DFT results

| crystal | space group | theory | volume [Å³ per atom] |
|---|---|---|---|
| orthorhombic Nb$_2$Zn$_3$Ga$_3$ | Fmmm, #69 | DFT (r2SCAN) | 15 |